DFT results

[HSE06-D3(BJ)//r²SCAN+rVV10] amorphous TiO2 with 4.1 OH per nm², tricarbonyl(trimethylenemethane)ruthenium adsorbed, 1.46 nm² cell (remark: not checked against measurements; one patch of a glass that a learned potential made): molecular adsorption energy (negative if bound) = -1.03 eV